DFT results

rev-vdW-DF2 predicts that Se(SiMe3)2 adsorbed on bare Cu(111) (not dissociated, surface concentration 0.67E14 cm-2) (remark: the same calculation in r2SCAN+rVV10 missed its lab check; at best metastable, as a reacted form is lower in r2SCAN+rVV10) has an adsorption energy (negative if bound) of -1.00 eV.
ωB97M-V//r²SCAN+rVV10 predicts that NH₃/α-cristobalite SiO₂(101) with 4.9 Si–CH₃ nm⁻² (not dissociated, surface concentration 0.61E14 cm-2) (remark: not checked against measurements) has an adsorption energy (negative if bound) of -0.28 eV.
ωB97M-V//r²SCAN+rVV10 predicts that atomic H adsorbed on a free monolayer of h-BN (0.74 adsorbates per nm²) (remark: not checked against measurements) has an adsorption energy (negative if bound) of 0.02 eV and an E(adsorbate/surface) − E(surface) − ½E(H₂) of 2.38 eV.
r²SCAN+rVV10//rev-vdW-DF2 predicts that SiI₄/Mo₃Si(110) (Si-terminated) (remark: the same calculation in rev-vdW-DF2 missed its lab check; some starts fell apart, so it may be short-lived) has an adsorption energy E_ads (negative = bound) of -2.46 eV and a formation energy w.r.t. HI(g) + SiH₄(g) + H₂(g) of -5.22 eV.
optB88-vdW//rev-vdW-DF2 gives CH₃CN adsorbed on NiAl(110) exposing both Al and Ni atoms (remark: the same calculation in rev-vdW-DF2 missed its lab check) an adsorption energy E_ads (negative = bound) of -1.07 eV and a formation energy w.r.t. CH₄(g) + NH₃(g) + H₂(g) of 2.23 eV.
r²SCAN+rVV10 predicts that W(CO)6 adsorbed on bare Mo(110) (coverage 0.89 per nm², intact) (remark: this method missed its lab check; partly dissociated, with a bond stretched by over 18%) has an adsorption energy (negative if bound) of -5.32 eV.
rev-vdW-DF2 predicts that SiMe3Cl adsorbed on Ru(0001), with a quarter layer of O in hcp hollows (2×2) (not dissociated, surface concentration 0.99E14 cm-2) (remark: not checked against measurements; at best metastable, as a reacted form is lower in r2SCAN+rVV10) has an adsorption energy (negative if bound) of -0.83 eV.
rev-vdW-DF2 predicts that Al(N(CH3)2)2(CH3O) adsorbed on Al-terminated Al3Ta(110) (remark: this method missed its lab check) has an adsorption energy E_ads (negative = bound) of -3.42 eV and a formation energy relative to Al(s), CH₄(g), NH₃(g), H₂O(g) and H₂(g) of 0.33 eV.
r²SCAN+rVV10 predicts that H₂S adsorbed on Cl-terminated Ge(100)-(2×1) with one Cl per dimer atom (not dissociated, surface concentration 0.78E14 cm-2) (remark: not checked against measurements) has an adsorption energy (negative if bound) of -0.18 eV.
r²SCAN+rVV10 predicts that acetic acid adsorbed on Si(100)-(2×1), with one H on each dimer atom (not dissociated, surface concentration 0.85E14 cm-2) (remark: not checked against measurements; at best metastable, as a reacted form is lower in r2SCAN+rVV10) has an adsorption energy (negative if bound) of -0.36 eV.
r²SCAN+rVV10 gives AlMe2(OiPr) adsorbed on β-Si3N4(0001) with 6.0 OH and 6.0 NH per nm² (not dissociated, surface concentration 0.67E14 cm-2) (remark: not checked against measurements; counts from the monomer, though the vapour can be largely dimers; the surface is metastable, as it has a lower form) an adsorption energy (negative if bound) of -1.72 eV.
r²SCAN+rVV10 gives HF adsorbed on amorphous HfO2 with 6.7 OH per nm² (coverage 0.84 per nm², intact) (remark: not checked against measurements; partly dissociated, with a bond stretched by over 18%; one small patch, and a learned potential made the glass; at best metastable, as a reacted form is lower in r2SCAN+rVV10) an adsorption energy (negative if bound) of -0.97 eV.
optB88-vdW//rev-vdW-DF2 gives CH₂CO on Ir(111) with 7.8 preadsorbed CO per nm² (A = 1.03 nm²) (remark: the same calculation in rev-vdW-DF2 missed its lab check on clean surfaces; the layer rearranges into a higher form than its reference, and a lower one may exist) an adsorption energy E_ads (negative = bound) of -1.10 eV and a change in adsorption energy relative to the clean surface (positive = weaker binding) of 0.65 eV.
r²SCAN+rVV10 predicts that F/monolayer WS₂ (freestanding) (0.72 adsorbates per nm²) (remark: not checked against measurements) has an adsorption energy (negative if bound) of -1.32 eV and an E(adsorbate/surface) − E(surface) − ½E(F₂) of -0.45 eV.
optB88-vdW//rev-vdW-DF2 predicts that adsorbed SiO on silicon-terminated MoSi₂(101̄1) (hexagonal polymorph) (remark: the same calculation in rev-vdW-DF2 missed its lab check) has an adsorption energy E_ads (negative = bound) of -2.62 eV and a formation energy w.r.t. H₂O(g) + SiH₄(g) + H₂(g) of -1.39 eV.
r²SCAN+rVV10 gives SiF₄ on the hydroxylated (0001) surface of hexagonal La₂O₃ carrying 10.0 OH groups per nm² (not dissociated, surface concentration 0.83E14 cm-2) (remark: not checked against measurements; one of several forms of this termination; the surface is metastable, as it has a lower form; a bond of the surface opens) an adsorption energy (negative if bound) of -2.55 eV.
RPBE-D3//r²SCAN+rVV10 gives CF₄ on Si₀.₅Ge₀.₅(100) where every dimer has OH on its Si atom and H on its Ge atom, these alternating sides along the row (not dissociated, surface concentration 0.82E14 cm-2) (remark: not checked against measurements; one random arrangement of the alloy) an adsorption energy (negative if bound) of -0.12 eV.
r²SCAN+rVV10//rev-vdW-DF2 predicts that Al(acac)I2 adsorbed on Al/Sc-terminated Al₃Sc(111) (acac: acetylacetonate) (remark: the same calculation in rev-vdW-DF2 missed its lab check) has an adsorption energy E_ads (negative = bound) of -2.29 eV and a formation energy relative to Al(s), CH₄(g), H₂O(g), HI(g) and H₂(g) of -0.43 eV.
rev-vdW-DF2 gives the NH₃/Co(0001) adsorption system (remark: this method missed its lab check) an adsorption energy E_ads (negative = bound) of -0.91 eV.
HSE06-D3//r²SCAN+rVV10 gives Ga(NEt2)3 adsorbed on hydroxylated α-Al2O3(0001), with 15.3 bridging OH per nm² (not dissociated, surface concentration 0.73E14 cm-2) (remark: not checked against measurements; counts from the monomer, though the vapour can be largely dimers; a bond of the surface opens) an adsorption energy (negative if bound) of -1.49 eV.
HSE06-D3//r²SCAN+rVV10 gives pyridine adsorbed on hydroxylated wurtzite ZnO(0001), with 5.6 bridging OH per nm² (not dissociated, surface concentration 0.92E14 cm-2) (remark: not checked against measurements; the slab has an unscreened polarization field; a bond of the surface opens) an adsorption energy (negative if bound) of -0.87 eV.
HSE06-D3//r²SCAN+rVV10 gives AlMe2(OiPr) adsorbed on bare rutile SnO2(110) (not dissociated, surface concentration 0.78E14 cm-2) (remark: not checked against measurements; the gap nearly closes, so it's sensitive to the cell and method; depends on the slab's thickness; counts from the monomer, though the vapour can be largely dimers; at best metastable, as a reacted form is lower in r2SCAN+rVV10) an adsorption energy (negative if bound) of -3.60 eV.
ωB97M-V//r²SCAN+rVV10 predicts that O₂ on hydroxylated anatase TiO₂(001) with 4.7 terminal OH per nm² (not dissociated, surface concentration 0.78E14 cm-2) (remark: not checked against measurements; the real surface's reconstruction is left out) has an adsorption energy (negative if bound) of -0.16 eV.
ωB97M-V//r²SCAN+rVV10 predicts that 1,3-dimethylimidazol-2-ylidene adsorbed on hydroxylated monoclinic ZrO2(-111), with 4.5 bridging OH per nm² (not dissociated, surface concentration 0.75E14 cm-2) (remark: not checked against measurements; a bond of the surface opens) has an adsorption energy (negative if bound) of -1.56 eV.